Calculated properties

r2SCAN gives Au5Pd3Sn8 in P-3m1 (on the lattice of Au5Cu3Sn8) an electronic DOS in a window of about ±0.4 eV centered on the Fermi energy of 0.374 states/eV per atom.
LDA gives monoclinic TaVSi4 in P2, monoclinic (-1% (100) biaxial strain) an electronic DOS in a window of about ±0.4 eV centered on the Fermi energy of 0.369 states/eV per atom and an average of the two in-plane principal stresses (tension taken as positive) of -5.123 GPa.
LDA predicts that monoclinic HfNb5N6 in C2/m, monoclinic (uniaxial strain ε = -3.6% along [100]) has an electronic DOS in a window of about ±0.4 eV centered on the Fermi energy of 0.350 states/eV per atom, an E(ε) − E(0) of 14.14 meV per atom and an applied uniaxial stress (σ > 0 for tension) of -11.22 GPa.
PBE predicts that La2CuO4 in Cmce has an electronic DOS in a window of about ±0.4 eV centered on the Fermi energy of 0.157 states/eV per atom.
LDA gives monoclinic IrRh2Al3 in C2/m, monoclinic (-2.4% (001) biaxial strain) (remark: doubtful: the average over energy may be far from the value at the Fermi level itself, and can even change the other way) an electronic DOS in a window of about ±0.4 eV centered on the Fermi energy of 0.274 states/eV per atom.
r2SCAN gives tetragonal ZrNb5CN5 in P4mm, tetragonal (uniaxial strain ε = +1.6% along [001]) an electronic DOS in a window of about ±0.4 eV centered on the Fermi energy of 0.421 states/eV per atom.
PBEsol gives tetragonal CoAgAl2 in P4/mmm, tetragonal (FM ordering) an electronic DOS in a window of about ±0.4 eV centered on the Fermi energy of 0.378 states/eV per atom, a spin polarisation in the vicinity of the Fermi level of 3.09 % and a maximum local spin moment of 0.533 Bohr magnetons.
WC predicts that monoclinic HfVO4 in P21/c, monoclinic (remark: doubtful: the average over energy may be far from the value at the Fermi level itself, and can even change the other way) has an electronic DOS in a window of about ±0.4 eV centered on the Fermi energy of 0.411 states/eV per atom.
PBE gives α-MoGe2 (uniaxial strain ε = +3% along [001]) an electronic DOS in a window of about ±0.4 eV centered on the Fermi energy of 0.173 states/eV per atom, an E(ε) − E(0) of 12.00 meV per atom and an applied uniaxial stress (σ > 0 for tension) of 7.833 GPa.
PBE predicts that orthorhombic ordered AgCoAl0.5Ga0.5O3 in Pmm2, orthorhombic (+2.4% (001) biaxial strain) (remark: not the ground state) has an electronic DOS in a window of about ±0.4 eV centered on the Fermi energy of 0.442 states/eV per atom, a spin polarisation in the vicinity of the Fermi level of -89.30 %, a maximum local spin moment of 2.398 Bohr magnetons, an E(ε) − E(0) of 7.013 meV per atom and an average of the two in-plane principal stresses (tension taken as positive) of 3.499 GPa.
LDA (VWN) gives orthorhombic Mn2NiPd in Pmmm, orthorhombic (lattice fixed to that of Mn2PtPd) an electronic DOS in a window of about ±0.4 eV centered on the Fermi energy of 0.706 states/eV per atom and a maximum local spin moment of 3.568 Bohr magnetons.
PBE gives cubic FeCuMn4O8 in F-43m, cubic (remark: not the ground state) an electronic DOS in a window of about ±0.4 eV centered on the Fermi energy of 0.572 states/eV per atom, a spin polarisation in the vicinity of the Fermi level of -91.44 % and a maximum local spin moment of 3.441 Bohr magnetons.
PBEsol gives orthorhombic NbO2 in Pbcn, orthorhombic an electronic DOS in a window of about ±0.4 eV centered on the Fermi energy of 0.545 states/eV per atom.
LDA predicts that Cu3Zn3OS5 in P3m1 (at 2 GPa) has an electronic DOS in a window of about ±0.4 eV centered on the Fermi energy of 0.233 states/eV per atom.
LAK predicts that orthorhombic Cr3C in Pnma, orthorhombic has an electronic DOS in a window of about ±0.4 eV centered on the Fermi energy of 0.731 states/eV per atom.
rev-vdW-DF2 gives NbMo3S8 in P-6m2 an electronic DOS in a window of about ±0.4 eV centered on the Fermi energy of 0.192 states/eV per atom.